Calculated properties

When Ca2SnTe2Se in C2/m is calculated with DFT (PBEsol) (remark: doubtful: it relaxed to a cell whose proportions differ from the given one's by over 8%), the mean electron mass is 0.24 electron masses.
We ran DFT-LDA on HgMgTe2 in Pmn21 and found that its mean electron mass is 0.05 electron masses.
When IrRbAgKH6 in F-43m is calculated with DFT (PBEsol), the mean electron mass is 0.57 electron masses.
We ran DFT-LDA on B2Al2PAs3 in Cm (remark: doubtful) and found that its mean electron mass is 0.26 electron masses.
When Cd2MgBeTe2Se2 in Cmm2 is calculated with r²SCAN-L, the mean electron mass is 0.17 electron masses.
When Cu2NaAsTe4 in I-42m is calculated with HSE03 (remark: doubtful), the mean electron mass is 0.56 electron masses.
When PbSr3S4 in Pm-3m is calculated with DFT (r2SCAN), the mean electron mass is 0.20 electron masses.
We ran revTPSS on In2Sr3O5Se in P4/mmm and found that its mean electron mass is 0.20 electron masses.
We ran LAK on AuBaO4 in P-1 (remark: doubtful) and found that its mean electron mass is 1.39 electron masses.
When Li3Fr2IBr4 in Cm is calculated with DFT (PBEsol), the mean electron mass is 0.32 electron masses.
When Sn3Zr2S10 in P-3m1 is calculated with r²SCAN+D3(BJ), the mean electron mass is 0.64 electron masses.
When CsRb2KH4 in P4/mmm is calculated with DFT (r2SCAN), the mean electron mass is 0.53 electron masses.
We ran TASK on GaSnInF6 in P3 and found that its mean electron mass is 0.79 electron masses.
When ZnPbNa2F6 in Fm-3m is calculated with TASK, the mean electron mass is 0.71 electron masses.
When Zn3MgF8 in Immm is calculated with DFT (r2SCAN), the mean electron mass is 0.48 electron masses.
When Sr3Na3P2Sb in P-62m is calculated with mBEEF, the mean electron mass is 0.30 electron masses.